Simulation summary

Formula & Symmetry & System & Theory & Remark & Result \\
\hline
low-density a-InGaZnO4 model with ρ = 4.75 g·cm⁻³ & - & Ga atom (neighbours O at 1.81, 1.87, 1.90 and 1.93 Å; nearest metal Zn at 2.94 Å; 3.75 Å from the defect) at an O vacancy (charge +2; the missing O was bonded to 1 In and 2 Ga; nearest metals In at 2.0 Å, Ga at 2.7 Å, Ga at 3.0 Å, Ga at 3.2 Å and Ga at 3.7 Å) & LAK on r²SCAN geometries & such values missed their lab check; a learned potential made the glass; includes a lasting rearrangement of the glass & ⁷¹Ga quadrupole coupling C_Q (eQV_zz/h) 30.9 MHz; electric-field-gradient (EFG) asymmetry η 0.61 \\
Ti2TlC MAX phase & - & r2SCAN structure & LAK & - & ⟨vF⟩ 5.51 ×10⁵ m/s \\
beta-carborundum & - & substitutional phosphorus on the carbon site, charge +1, no free-carrier scattering, 1e20 defects/cm³ & r²SCAN + T-matrix and Boltzmann transport & this method missed its lab check on dopants that give free carriers & mean rate of pure mass-difference scattering of phonons by defects at 2 THz 0.031 ns⁻¹; mean rate of pure mass-difference scattering of phonons by defects at 3 THz 0.17 ns⁻¹; mean rate of pure mass-difference scattering of phonons by defects at 4 THz 0.63 ns⁻¹; mean rate of pure mass-difference scattering of phonons by defects at 6 THz 4.9 ns⁻¹; mean rate of pure mass-difference scattering of phonons by defects at 8 THz 26 ns⁻¹; mean rate of pure mass-difference scattering of phonons by defects at 12 THz 16 ns⁻¹ \\
amorphous Ga-Zn oxide (Ga:Zn = 1:5) & - & interstitial H (charge 0; as H on metal; nearest metals Zn at 1.7 Å, Zn at 1.8 Å, Zn at 3.0 Å, Zn at 3.2 Å and Zn at 3.3 Å) & r2SCAN & not checked against measurements; a learned potential made the glass; this form is never the stable one in HSE06 & second-moment width √M2 of the full In, Ga and H ESR hyperfine envelope 10.4 mT; rms EPR linewidth ΔB_rms (whole pattern, In, Ga and H hyperfine structure, top-contributing nucleus left out) 0.3 mT; spin participation number divided by the number of atoms in the cell (N ≈ 150) 0.064 \\
surface dissociation step AlI2* + * → AlI* + I* on Al/Ir-terminated IrAl(110) & - & - & harmonic transition-state theory on optB88-vdW//rev-vdW-DF2 & the same calculation in rev-vdW-DF2 missed its lab check on barriers; DFT didn't follow the whole path & log10(k1/s⁻¹), forward step, T = 200 °C 10.3; log10(k1/s⁻¹), forward step, T = 300 °C 10.6; log10(k1/s⁻¹), forward step, T = 400 °C 10.9; log10 of the reverse rate coefficient in s⁻¹ per surface site at 300 °C, for unit coverages of the reacting species 7.0 \\
Al2O3/GaN(0001) stack & - & O atom (bonded to 3 Al at 1.72 to 2.00 Å; 1.9 Å from the defect's centre; 2.9 Å into the amorphous Al2O3 from the interface at the N face (000-1) of GaN) at interstitial H (charge +1; 3.5 Å into the amorphous Al2O3 from the interface at the N face (000-1) of GaN) in a stack & HSE06 & one small model of the interface; the glass has partly ordered; includes a wider rearrangement of the stack & oxygen partial atomic charge (IAO scheme, ground state) -0.90 e \\
elementary step CH2CHCCHCHCHC* + O* → CHCHCCHCHCHC* + OH* on Rh(111) & - & - & rev-vdW-DF2 & - & breaking C-H bond distance at the TS 1.42 Å; length of the forming H-O bond in the transition state 1.42 Å; rigid-slab imaginary frequency at the first-order saddle point, given as a positive number 1533 cm-1; net Bader charge on the adsorbate in the activated complex -1.27 e; ZPE correction to Ea,fwd -0.18 eV \\
gaseous TaF⁻ & - & quartet, anion of: tantalum monofluoride & ωB97X-D3(BJ) & - & vibrational zero-point energy 0.033 eV; harm. freq. 533 cm-1 \\
dimolybdenum nitride & I41/amd & tungsten diffusion by exchange with a vacancy, on Mo's site, paired with a vacancy of Mo & r2SCAN & - & Q_Bader(W), lowest-energy state 0.90 e; μ(W) in the lowest-energy state 0.0 μ_B; ground-state relaxation volume -1.6 Å3; shortest W–N interatomic distance in the most stable configuration 2.05 Å \\
amorphous Al2O3 with 7.2 OH groups/nm² & - & C atom (bonded to 3 H and C; one of 3 alike) of intact adsorbed tBuOH, coverage 0.90 per nm² & r²SCAN on r²SCAN+rVV10 geometries & one small patch, and a learned potential made the glass; the surface is metastable, as it has a lower form & Bader effective charge of carbon in the ground state -0.01 e; q_Bader(C) with the core hole (hole charge included) -1.11 e; screening electrons gained by the adsorbate with the core hole (Bader count, which overstates charge transfer) 0.07; range of initial-state C 1s core-level shifts among like atoms (max − min) 0.39 eV \\
N_i in the Mo(110)-electrode/amorphous Al2O3/Mo(110)-electrode stack with 6.2 nm⁻² of excess O & - & 1.3 Å from the electrode's outer plane at interface 1, 8.9×10¹³ per cm² & r2SCAN & one site in one model; the defect moves or rebonds away from this site; only its sign was checked against measurements & ΔΦB,n (> 0 when the effective work function increases) 0.36 eV \\
polar Pca2₁ orthorhombic HfO2 & - & (011) film at -1% biaxial strain, single domain, axis 1 the long one and 3 along the polarization as counted from fluorite & LDA & not checked against measurements & effective piezoelectric coefficient d33,f of a clamped film along the film normal -0.94 pm/V \\
entrance-channel complex of the gas-phase CuCl + Zn(C2H5)2 → Cu(C2H5) + Zn(C2H5)Cl exchange reaction & - & singlet & r²SCAN-D4//ωB97X-D3(BJ) & not checked against measurements & enthalpy relative to the separated reactants at 298 K -168.5 kJ mol⁻¹ \\
cobalt metal & Fm-3m & freestanding 1.73 nm thick membrane with (100) surface orientation, made, 10 atomic layers, 300 K, current along [011] & PBEsol & not checked against measurements & width-normalised ballistic conductance for a chemical potential shift of -0.2 eV 31.3 G₀/nm; width-normalised ballistic conductance for a chemical potential shift of -0.1 eV 31.7 G₀/nm; width-normalised ballistic conductance for a chemical potential shift of +0.1 eV 32.9 G₀/nm; width-normalised ballistic conductance for a chemical potential shift of +0.2 eV 33.5 G₀/nm \\
bare monoclinic ZrO2(-111) & - & surface O atom (bonded to H and 2 Zr; donating an H bond to O; 0.1 Å above the adsorbate-free surface's top heavy atom) beside reacted H2O (split into OH (on Zr) and H (on O)), coverage 0.75 per nm² & r²SCAN+rVV10 & other products may be lower & d(O–H) 0.99 Å; O-Zr bond length (min) 2.15 Å; longest O–Zr bond length 2.20 Å; d(H···O) of the donated H-bond 1.80 Å \\
amorphous SiO2 with an OH coverage of 4.1 nm⁻² & - & etch step (*O)Si(OH)3 + H2O(g) + H2O(g) → *OH + H2O(g) + Si(OH)4(g) (H2O breaking the last Si-O back bond, with a second H2O as the proton's relay; once the site has reacted with 1 H2O), at a site where one Si atom starts bonded to O at 1.61, O at 1.62, O at 1.63, O at 1.64 Å, 1.45 nm² cell & r²SCAN+rVV10 & one patch of a glass that a learned potential made; one site of one small amorphous model; the surface is metastable, as it has a lower form & Si-O separation at the saddle point (bond formed in the reaction) 1.73 Å; O-H distance at the transition state (a bond that the reaction forms, shorter of two) 1.16 Å; O-H distance at the transition state (a bond that the reaction forms, longer of two) 1.60 Å; r‡(O-H), shorter of two cleaved bonds 1.02 Å; O–H distance at the saddle point, longer of two bonds broken by the reaction 1.23 Å; r(Si-O) at the TS, bond broken 2.03 Å \\
dissociation of adsorbed Ta(CH3O)(NH) to adsorbed Ta(NH) and CH3O on N-terminated ε-TaN(10-11) & - & - & harmonic transition-state theory on rev-vdW-DF2 & this method missed its lab check on barriers & log10(k1/s⁻¹), forward step, T = 200 °C 2.1; log10(k1/s⁻¹), forward step, T = 300 °C 3.8; log10(k1/s⁻¹), forward step, T = 400 °C 5.1; log10 of the reverse rate coefficient in s⁻¹ per surface site at 300 °C, for unit coverages of the reacting species 6.7 \\
BaAg2As2 & I4/mmm & r2SCAN structure & HSE06 & - & ⟨vF⟩ 4.95 ×10⁵ m/s \\
freestanding HfO2 membrane with (001) faces and 6 cation layers, derived from the polar oIII polymorph (Pca2_1) & - & polar axis c, 1×2 cell, with 2 × (OH⁻ added on the positive face and H⁺ added on the negative face), doped with 2 Dy for Hf and 1 O vacancy per 52 Å² cell, dopants in the outermost cation layer at the polarization's positive face & LDA on r²SCAN+rVV10 geometries & the same calculation in r2SCAN+rVV10 missed its lab check; includes a lasting rearrangement of the host; the doped film is only metastable with the dopants in the middle & segregation energy from the film's middle (negative if favorable) -0.086 eV per Dy \\
the gas-phase dissociation ZrCl2(NMe2)⁻ → ZrCl(NMe2) + Cl⁻ & - & - & ωB97M-V//ωB97X-D3(BJ) & not checked against measurements; a ground state's spin is unsure & dissociation energy (T = 0 K) 2.73 eV \\
combined attack of HF and H3O⁺ on a Si(OH)3-OSiF3 cluster representing SiO2 with Si–O bond rupture in aqueous medium & - & 3 further explicit waters, etchant at 1 mol/L, its parts already together, associative path & ωB97M-V/SMD//B3LYP-D4 & this method missed its lab check & gas-phase electronic term ΔE‡_gas of the Gibbs energy of activation at 25 °C -0.3 kJ mol⁻¹; implicit solvation term in ΔG‡ (25 °C) -26.9 kJ mol⁻¹; ZPE contribution to ΔG‡ at 25 °C 15.8 kJ mol⁻¹; thermal enthalpy contribution to ΔG‡ at 25 °C -2.3 kJ mol⁻¹; entropy term (-TΔS) of the free energy barrier at 25 °C 60.5 kJ mol⁻¹ \\
the reaction Ti(CH3)Cl2* + AlH3Cl* → TiH(CH3)Cl2* + AlH2Cl* on Al-terminated Al3Ti(110) & - & - & rev-vdW-DF2 & this method puts whole depositions too far uphill & ΔEr (each adsorbed species calculated separately) -0.51 eV \\
β-Si3N4(0001) with 6.0 NH2 and 6.0 NH per nm² & - & etch step (*N)2(*NH)Si(OH) + HCl(g) → (*N)2SiCl(OH)···*NH2 (HCl adding across the Si-N back bond (to *NH)), 1.50 nm² cell & r²SCAN+rVV10 & - & ZPE correction to the reactant adsorption energy 0.03 eV \\
wurtzite AlN with Sc on 33.3% of the cation sites, with the dopants filling whole columns along c & - & stress-free, Al32Sc16N48 cell & PBEsol & - & unit-cell edge length a 3.265 Å; c lattice parameter 4.992 Å \\
scandium & P63/mmc & I2 stacking fault on (0001) & r2SCAN & not checked against measurements & fault energy per unit area 193 mJ/m²; unrelaxed fault energy 205 mJ/m² \\
bixbyite diindium trioxide & - & gallium–hydrogen complex (Ga_In–H_i), charge +1, C1 symmetry, local vibrational mode: the 3rd highest of 4, a bend or wag of H across its bond to O & RPBE at r²SCAN's lattice & - & wave number within the harmonic approximation 898 cm-1 \\
L21 Cu2TiAl & - & r2SCAN structure & r²SCAN + Boltzmann transport with a constant mean free path & this method missed its lab check & Hall carrier concentration nH at 295 K (from the magnitude of the mean RH) 3.17 ×10²² cm⁻³; ratio of Hall mobility to mean free path (in nm) at 295 K 1.71 cm²/Vs \\
dipolar dissociation (DD) channel e⁻ + SiF2(NCO) → [NCO]⁻ + [SiF2]⁺ + e⁻ (gas phase) & - & - & PBE0-D3(BJ)//ωB97X-D3(BJ) & not checked against measurements & thermochemical threshold at 0 K 10.33 eV \\
Al(CH3)2Br adsorbed on Al-terminated γ-TiAl(110) & - & - & detailed balance with unit sticking on rev-vdW-DF2 & this method missed its lab check on binding energies & log10 of the desorption rate constant in s⁻¹ at 200 °C 4.2; log10 of the desorption rate constant in s⁻¹ at 300 °C 6.6; log10 of the desorption rate constant in s⁻¹ at 400 °C 8.2 \\
amorphous In-Ga-Zn oxide (In:Ga:Zn = 5:1:6) & - & O atom (bonded to 3 In and 1 Zn at 2.03 to 2.24 Å), defect-free, quenched sample 3 & r²SCAN with semicore states & such values missed their lab check; a learned potential made the glass & ¹⁷O C_Q 0.65 MHz \\
rock-salt yttrium monosulphide & - & - & r2SCAN & not checked against measurements & Fermi surface area (both spin channels included) 30.6 Å⁻²; ⟨vF⟩ 9.70 ×10⁵ m/s; N(EF) 0.450 states/(eV atom) \\
SiO2 on the polar faces of 4H-SiC & - & added C atom (bonded to 4 Si at 1.80 to 1.93 Å; 5.9 Å into the 4H-SiC from the interface at the C face (000-1) of 4H-SiC) at interstitial C (charge -2; 5.9 Å into the 4H-SiC from the interface at the C face (000-1) of 4H-SiC) in a stack & HSE06 & one small model of the interface; includes a wider rearrangement of the stack; atoms move off their sites & carbon partial atomic charge (IAO scheme, ground state) -1.07 e \\